Calculated properties

compound & system & method & remark & energy with respect to 0.5 rock-salt CaO + 0.5 wurtzite BeO [meV per formula unit] \\
\hline
rock-salt CaO with 8 Be for Ca in 16 formula units & one quasi-random cell, stress-free & LDA & not checked against measurements; the rock-salt cell is probably only metastable; the rock-salt cell is partly reconstructed & 404.5 \\